Computed values

zinc(II) iodide (ZnI2) in Ibam, No. 72
functional: HSE06+D3
V/N: 35.8 Å3/atom

Ag15 Al1 Cd8 Ge7 Se32 Zn1 (10-1) surface in P1, No. 1
functional: DFT (r2SCAN)
γ_surf: 0.33 J m⁻²

Mg3 S1 Se2 (30-32) surface in P63/mmc, No. 194
functional: DFT (r2SCAN)
E_vac − E_VBM: 4.99 eV

B6 Co21 Sc2 (110) surface in Fm-3m, No. 225
functional: DFT (r2SCAN)
γ_surf: 2.57 J m⁻²

Al1 Fe1 Hf1 in Cmcm, No. 63
functional: DFT (r2SCAN)
energy relative to the most stable decomposition products: 7 meV atom⁻¹
energy of cohesion: 5.27 eV atom⁻¹
electronic DOS g(EF): 0.40 per eV per atom

As3 In1 O9 in P63/m, No. 176
functional: DFT (r2SCAN)
formation energy per atom: -1.35 eV atom⁻¹

CsGdO2 in P63/mmc
functional: DFT (r2SCAN)
bulk modulus K: 82 GPa

Hg1 Mg1 Se4 Zn2 in I-42m, No. 121
functional: DD-r²SCANH with spin-orbit coupling
theoretical band gap Eg: 2.21 eV

Cu2 Ni2 Sn1 Zn3 (01-18) surface in R-3m, No. 166
functional: DFT (r2SCAN)
remark: on (01−18), nearest to Ni
Ea(H2(g) dissociative adsorption, r2SCAN): 0.16 eV

O33 Te16 in P1, No. 1
functional: r²SCAN+rVV10
V/N: 15.0 Å3/atom

Ag3 Bi1 S3 in R3c, No. 161
functional: hybrid DFT (HSE06)
formation energy per atom: -0.21 eV atom⁻¹

Ba6 Cu1 Pd1 (2-1-12) surface in P-31c, No. 163
functional: DFT (r2SCAN)
γ_surf: 0.38 J m⁻²

Cs2 H2 N1 (10-1) surface in C2, No. 5
functional: r²SCAN+rVV10
remark: perhaps lowered by a distortion
γ_surf: 0.09 J m⁻²

Ag24 Br8 Pd1 S7 (101) surface in P-1, No. 2
functional: DFT (r2SCAN)
remark: perhaps lowered by a distortion
γ_surf: 0.16 J m⁻²

AgCu9Be5Si5Te20 in I-4
functional: hybrid DFT (HSE06)
theoretical band gap in the presence of spin-orbit coupling: 1.02 eV

CsNi3Ge4 in R-3m
functional: DFT (PBEsol)
shear modulus μ: 22 GPa
Young modulus: 52 GPa

nickel fluosilicate (NiSiF6) in R-3, No. 148
functional: r²SCAN+U
bulk modulus K: 44 GPa

La2Ir in I4/mmm, no spin
functional: r²SCAN+rVV10
formation energy per atom: -0.46 eV atom⁻¹

tetragonal Ba2YCu3O6 in P4/mmm, No. 123, O_i center
functional: DFT (r2SCAN)
binding energy (BE) of one additional O atom: 1.11 eV
V(host + one O atom) − V(host): 0.5 Å³
change in total magnetization of the cell upon insertion of one O atom: 0.00 μB
magnitude of the relaxation volume of a single O interstitial: 0.5 Å³

Ca7CdO8 in Fm-3m
functional: hybrid DFT (HSE06)
theoretical band gap Eg: 4.87 eV

Ag1 Ba2 O6 Re1 in I4/m, No. 87
functional: DFT (r2SCAN)
net magnetic moment μ: 0.00 μB per atom

As2 Ca2 Cd2 Se1 in R-3m, No. 166, neutral Vac_Se center, under selenium-rich conditions
functional: r²SCAN+rVV10
ΔEf: 5.12 eV

Al3 Ge2 Ru1 in Pbcn, No. 60
functional: DFT (r2SCAN)
net magnetic moment μ: 0.00 μB per atom

Li2 S2 V1 in P-3m1, No. 164
functional: r²SCAN+rVV10
shear modulus μ: 44 GPa
Young modulus: 107 GPa